First-principles data

According to r2SCAN+rVV10, H-adsorbed Al(111) (θ = 1.2 H/nm², initially adsorbate-free surface) (0.83 nm² slab cell) (remark: from a provisional projection) has an ICOHP_avg,before of retained Al–Al back bonds for surface Al that ends up bonded to 1 added H of -1.97 eV and a final-state average ICOHP of the unbroken back bonds to Al of surface Al atoms having 1 added H neighbours of -1.80 eV.

According to r2SCAN+rVV10, H-adsorbed AlN(10$\bar{1}$0) (θ = 8.6 H/nm², initially adsorbate-free surface) (0.93 nm² slab cell) (remark: from a provisional projection) has a mean ICOHP of the intact N–Al back bonds before modification, for surface N bonded to 1 H of the added atoms of -6.81 eV and a mean ICOHP per intact N–Al back bond in the modified surface, surface N carrying 1 added H of -5.46 eV.

According to r2SCAN+rVV10, an initially bare α-Al$_{2}$O$_{3}$(0001) slab carrying 10.2 adsorbed HBr per nm² (1.37 nm² slab cell) (remark: a rebuilt layer, which a real surface needn't reach; from a provisional projection) has a mean ICOHP of the intact O–Al back bonds before modification, for surface O bonded to 1 H of the added atoms of -5.27 eV and a mean ICOHP per intact O–Al back bond in the modified surface, surface O carrying 1 added H of -4.26 eV.

According to r2SCAN+rVV10, initially bare NiAl(110), after adsorbing 17.3 Cl per nm² (0.92 nm² cell) (remark: a rebuilt layer, which a real surface needn't reach; from a provisional projection) has a mean ICOHP of the intact Ni–Al back bonds before modification, for surface Ni bonded to 1 Cl of the added atoms of -1.54 eV and a mean ICOHP per intact Ni–Al back bond in the modified surface, surface Ni carrying 1 added Cl of -1.65 eV.

According to r2SCAN+rVV10, H-adsorbed RuAl(110) (θ = 12.0 H/nm², initially adsorbate-free surface) (1.00 nm² slab cell) (remark: from a provisional projection; r2SCAN+rVV10's magnetism here may be an artefact) has a mean ICOHP of the intact Ru–Al back bonds before modification, for surface Ru bonded to 2 H of the added atoms of -1.94 eV and a mean ICOHP per intact Ru–Al back bond in the modified surface, surface Ru carrying 2 added H of -1.77 eV.